Calculated properties

MS-B86bl predicts that a neutral V-on-Fe antisite in VCrFeSi (space group F-43m) (32-atom cell, from the pure elements) (remark: doubtful: it includes the strain energy of another functional's geometry) has a defect formation enthalpy ΔHf of 0.72 eV.

DFT-LDA predicts that a neutral Au vacancy (VAu) (14-fold site) in CaAu6Ge2 (space group P4/mmm) (36-atom simulation cell, with respect to the elemental phases) (remark: doubtful: it includes the strain energy of another functional's geometry) has a defect formation enthalpy ΔHf of 1.27 eV.

PET-MAD-S 1.6 (machine-learned potential) predicts that a neutral S vacancy (VS) (site 3 of 3) in K2Sn2S5 (space group C2/c) (36-atom simulation cell, with respect to the elemental phases) has a defect formation enthalpy ΔHf of 1.34 eV.

r²SCAN+rVV10 predicts that a neutral Ga vacancy (VGa) in Sc5Ga2N7 (space group C2/m) (42-atom simulation cell, with respect to the elemental phases) has a defect formation enthalpy ΔHf of 5.61 eV.

r²SCAN gives a neutral V vacancy in VCr3 (space group P4/mmm) (32-atom cell, V-rich) a defect formation enthalpy ΔHf of 4.23 eV.

HSE gives a neutral N interstitial in Pd3Ni3Ge2Si (space group P31m) (27-atom cell, from the pure elements) (remark: doubtful: it includes the strain energy of another functional's geometry) a defect formation enthalpy ΔHf of 3.84 eV.

GGA-PBEsol predicts that a neutral Sc vacancy (VSc) in ScAl2Si (space group I-4m2) (36-atom simulation cell, with respect to the elemental phases) (remark: doubtful) has a defect formation enthalpy ΔHf of 2.29 eV.

vdW-DF-cx gives a neutral H interstitial defect (H_i) in GeSb2S4 (space group R3m) (28-atom simulation cell, with respect to the elemental phases) (remark: doubtful: it includes the strain energy of another functional's geometry) a defect formation enthalpy ΔHf of 0.50 eV.

HSE predicts that a neutral B interstitial in PuOsB4 (space group Cmmm) (24-atom cell, from the pure elements) (remark: not the ground state; doubtful: it includes the strain energy of another functional's geometry) has a defect formation enthalpy ΔHf of 3.90 eV.

AM05 predicts that a neutral I vacancy in Pb2AsI (space group R3m) (28-atom cell, from the pure elements) (remark: doubtful: it includes the strain energy of another functional's geometry) has a defect formation enthalpy ΔHf of 2.36 eV.

vdW-DF-cx gives a neutral S vacancy (VS) (site 1 of 2) in NbMo3S2Se6 (space group P3m1) (36-atom simulation cell, with respect to the elemental phases) (remark: doubtful: it includes the strain energy of another functional's geometry) a defect formation enthalpy ΔHf of 4.06 eV.

r²SCAN predicts that a neutral Mg vacancy (VMg) (14-fold site) in Mg4Rh2AuCu (space group R-3m) (32-atom simulation cell, with respect to the elemental phases) has a defect formation enthalpy ΔHf of 2.48 eV.

HSE gives a neutral S vacancy (VS) (next to 4 Zn) in Cd2Zn4S3Te3 (space group P3m1) (48-atom simulation cell, with respect to the elemental phases) (remark: doubtful: it includes the strain energy of another functional's geometry) a defect formation enthalpy ΔHf of 3.40 eV.

optPBE-vdW gives a neutral Mo vacancy (VMo) in HfTiMoCu (space group P4mm) (32-atom simulation cell, with respect to the elemental phases) (remark: doubtful: it includes the strain energy of another functional's geometry) a defect formation enthalpy ΔHf of 1.80 eV.

MACE-MPA-0+D3(BJ) (machine-learned potential) gives neutral Te on the Mo site (TeMo) (next to 4 S and 2 Te) in Mo4S4SeTe3 (space group Cm) (24-atom simulation cell, with respect to the elemental phases) a defect formation enthalpy ΔHf of 3.96 eV.

GGA-PBEsol gives a neutral Mo vacancy (VMo) (site 1 of 3) in TiMo5IrAg (space group Pmm2) (32-atom simulation cell, with respect to the elemental phases) a defect formation enthalpy ΔHf of 2.10 eV.

HSE gives a neutral Cu vacancy (VCu) (site 1 of 2) in RbCuCl3 (space group C2/c) (40-atom simulation cell, with respect to the elemental phases) (remark: doubtful: it includes the strain energy of another functional's geometry) a defect formation enthalpy ΔHf of 3.92 eV.

r²SCAN predicts that a neutral C vacancy (VC) in Hf4ZrCN4 (space group I4mm) (50-atom simulation cell, with respect to the elemental phases) has a defect formation enthalpy ΔHf of 2.18 eV.

rMS-RPBEl gives neutral interstitial Y (Y_i) in YPd3Au4 (space group C2/m) (32-atom simulation cell, with respect to the elemental phases) (remark: doubtful: it includes the strain energy of another functional's geometry) a defect formation enthalpy ΔHf of -1.77 eV.

GGA-PBEsol gives a neutral Cu-on-Ge antisite in CuGe (space group P63/mmc) (32-atom cell, Ge-rich) a defect formation enthalpy ΔHf of 0.66 eV.

optPBE-vdW predicts that a neutral H interstitial in Sr8ZnBi5 (space group I-4) (28-atom cell, from the pure elements) (remark: doubtful: it includes the strain energy of another functional's geometry) has a defect formation enthalpy ΔHf of -0.54 eV.

HSE06+D3(BJ) predicts that a neutral Se vacancy (VSe) (site 1 of 5) in In5Ga3Te3Se5 (space group P1) (32-atom simulation cell, with respect to the elemental phases) (remark: doubtful: it includes the strain energy of another functional's geometry) has a defect formation enthalpy ΔHf of 2.92 eV.

HSE predicts that a neutral Sr vacancy (VSr) in SrLa2InN (space group P4/mmm) (30-atom simulation cell, with respect to the elemental phases) (remark: doubtful: it includes the strain energy of another functional's geometry) has a defect formation enthalpy ΔHf of 2.00 eV.

SG4 predicts that neutral Pt on the W site (PtW) in WPt6In (space group P4/mmm) (32-atom simulation cell, with respect to the elemental phases) (remark: doubtful: it includes the strain energy of another functional's geometry) has a defect formation enthalpy ΔHf of 0.26 eV.

PET-OMat-S+D3(BJ) (machine-learned potential) gives neutral Te on the S site (TeS) (site 2 of 2) in Mo2S2SeTe (space group P3m1) (24-atom simulation cell, with respect to the elemental phases) a defect formation enthalpy ΔHf of 1.22 eV.

r²SCAN gives neutral interstitial Li (Li_i) in LiZnBO3 (space group P-1) (48-atom simulation cell, with respect to the elemental phases) a defect formation enthalpy ΔHf of 0.99 eV.

r²SCAN gives a neutral Pd vacancy (VPd) in Ba3Pd4Au4 (space group I-42m) (33-atom simulation cell, with respect to the elemental phases) (remark: doubtful: it includes the strain energy of another functional's geometry) a defect formation enthalpy ΔHf of 0.86 eV.

DFT-LDA predicts that a neutral Ga-on-Au antisite (5-fold site) in Ba2Au3InGa4 (space group P-4m2) (30-atom cell, from the pure elements) (remark: doubtful: it includes the strain energy of another functional's geometry) has a defect formation enthalpy ΔHf of 0.20 eV.

r²SCAN+SOC gives a neutral Mg-on-Ga antisite (9-fold site) in BaMg6Ga4 (space group P-6m2) (33-atom cell, from the pure elements) (remark: doubtful: it includes the strain energy of another functional's geometry) a defect formation enthalpy ΔHf of 1.60 eV.

SevenNet-l3i5 (machine-learned potential) gives a neutral Ti vacancy (VTi) (site 1 of 2) in Ti2AlN (space group R3m) (28-atom simulation cell, with respect to the elemental phases) a defect formation enthalpy ΔHf of 2.89 eV.

r²SCAN gives a neutral As vacancy in Ga6N2P3As (space group P3m1) (48-atom cell, from the pure elements) (remark: doubtful) a defect formation enthalpy ΔHf of 2.45 eV.

MACE-MPA-0 (machine-learned potential) predicts that a neutral Ba vacancy (VBa) in BaSnO3 (space group R-3) (40-atom simulation cell, with respect to the elemental phases) has a defect formation enthalpy ΔHf of 4.94 eV.